The reaction [C2F3O2]* + Ru(EtCp)2 → EtCp* + [C2F3O2]Ru(EtCp) (Ru(EtCp)2 = bis(ethylcyclopentadienyl)ruthenium) at a full inhibitor layer of CF3COOH (bound by CF3COOH + NH2* → C2O2F3* + NH3; 3.4 per nm²) on amorphous Si$_3$N$_4$ with 4.3 NH$_2$ and 4.3 NH per 100 Å² of surface (cell footprint 1.16 nm², gas pressure set to 10 Pa) was studied in transition-state theory on ωB97M-V//r2SCAN+rVV10 (remark: not checked against measurements; a structure isn't fully relaxed; from a constrained structure, not a true saddle; its edge-sharing tetrahedra may be unusually reactive; one patch of a glass that a learned potential made; other bonds change too; the slab has a lower form; with estimated vibrations), where its log10 of the rate constant from the adsorbed state in s⁻¹ at 250 °C equals -50.1.